DFT results

Bi2AgCs5 (space group No. 166) / r2SCAN+rVV10 shifted to the HSE06 gap / refractive index in the long-wavelength limit: 2.74 / ε∞: 7.50 / n(589 nm): 3.91 / Δn(λ → ∞): 0.362 / 589 nm birefringence: 1.440 / direct optical absorption onset E_onset at 1 μm⁻¹: 1.67 eV
C3HF6KO4S2 (space group No. 15) / r2SCAN+rVV10 / computed Eg: 5.62 eV
CoMgCl4 (space group No. 10) / DFT-HSE06 / computed direct gap Eg^dir: 4.39 eV
AuMn5Ti6 (space group No. 71) / DFT-r2SCAN / N(EF) including spin-orbit coupling: 0.88 per eV per atom
GaInCr4C2 (space group No. 187) / DFT-r2SCAN / magnetization M: 0.05 μB per atom
Cr2BaRb2O8 (space group No. 166) / DFT-r2SCAN / absolute value of the nuclear quadrupole coupling constant of barium: 106 MHz / highest Ba NQR frequency: 53.1 MHz / Vzz(Cr): 0.42 ×10²¹ V/m² / (Vxx − Vyy)/Vzz at the Cr site: 0.00 / absolute value of the nuclear quadrupole coupling constant of chromium: 1.52 MHz / highest Cr NQR frequency: 0.759 MHz
AlGaCuLa (space group No. 160) / DFT-r2SCAN / La 5d PDOS at EF (states/eV/La atom): 0.83 / La 4f PDOS at EF (states/eV/La atom): 0.11 / Cu 3d PDOS at EF (states/eV/Cu atom): 0.12 / Ga 4s PDOS at EF (states/eV/Ga atom): 0.047 / Ga 4p PDOS at EF (states/eV/Ga atom): 0.43 / Al 3p PDOS at EF (states/eV/Al atom): 0.44
PtNiMn6 (space group No. 123) / DFT-r2SCAN / elastic stiffness C11: 173 GPa / elastic stiffness C12: 103 GPa / elastic stiffness C13: 86.9 GPa / elastic stiffness C33: 171 GPa / elastic stiffness C44: 107 GPa / elastic stiffness C66: 112 GPa
ordered Mg0.5Zn1.5Pd (space group No. 12) / DFT-r2SCAN / unscreened Drude plasma energy: 5.82 eV / minimum unscreened plasma energy over polarizations: 5.08 eV / quasi-static Q_LSPR (−ε1/ε2) at 633 nm: 1.2 / total solar absorptance of an opaque surface: 25 % / daylight transmission at 10 nm thickness: 35 % / hyperbolic window width: 0.00 eV
Hf2Zn2BaO7 (space group No. 139) / DFT-r2SCAN / E_form: -2.92 eV per atom
SrZn2(AsO4)2 (space group P21/c) / DFT-r2SCAN / As–O nearest-neighbor distance: 1.68 Å / Zn–O nearest-neighbor distance: 1.92 Å / Sr–O nearest-neighbor distance: 2.56 Å
Nb12In3Sb (space group Pmmm) / DFT-r2SCAN / N(EF): 1.45 per eV per atom